At the r2SCAN level, the (010) surface plane of monoclinic AlGaTe3 in Cc shows an adsorption energy of intact H2 (r²SCAN) of -0.06 eV.

At the r2SCAN level, the (010) surface plane of monoclinic Ga3Mg9Sr in C2/m shows an adsorption energy of intact H2 (r²SCAN) of -0.08 eV.

According to r2SCAN, the (100) surface plane of tetragonal MgKAs in P4/nmm has an adsorption energy of intact H2 (r²SCAN) of -0.08 eV.

According to r2SCAN, the (001) surface plane of tetragonal Mn2ThSi2 in I4/mmm has an adsorption energy of intact H2 (r²SCAN) of -0.09 eV.

According to r2SCAN, the (11-2) surface plane of monoclinic Mo2Y5O12 in C2/m has an adsorption energy of intact H2 (r²SCAN) of -0.14 eV.

At the r2SCAN level, the (110) surface plane of cubic NiYbH3 in Pm-3m shows an adsorption energy of intact H2 (r²SCAN) of -0.10 eV.

According to r2SCAN, the (100) surface plane of orthorhombic Mo3Sc2O12 has an adsorption energy of intact H2 (r²SCAN) of -0.14 eV.

At the r2SCAN level, the (210) surface of CaCu9Si2 in I41/amd shows an adsorption energy of intact H2 (r²SCAN) of -0.12 eV.